Computed values

1. Li₆LaAs₃ (R3m), temperature: 1200: PET-MAD difference between the largest and the smallest expansion along the cell's axes, from 300 K to 1200 K, in dynamics under a universal potential 8.6 10⁻⁶/K